Computed values

Ge2 Ni3 Sr1 (space group P6₃/mmc) / DFT-r2SCAN / energy of the highest-frequency phonon mode 35 meV
Pd3Tl2S2 (space group R-3m) / PBEsol + spin-orbit coupling / energy of the highest-frequency phonon mode 43 meV
Ga2 In1 La3 (space group P4/mmm) / DFT-r2SCAN / energy of the highest-frequency phonon mode 21 meV
Ca3 Pd7 Zn2 (space group R3̄m) / DFT-r2SCAN / energy of the highest-frequency phonon mode 34 meV
HfZr2N3 (space group P-3m1) / DFT-r2SCAN / energy of the highest-frequency phonon mode 65 meV
Ir2 P1 (space group Fm3̄m) / DFT-r2SCAN / energy of the highest-frequency phonon mode 54 meV
N1 Ti3 (space group P6₃22) / DFT-r2SCAN / energy of the highest-frequency phonon mode 73 meV
Al8 Pd1 Sc2 (space group P4/mmm) / DFT-r2SCAN / energy of the highest-frequency phonon mode 48 meV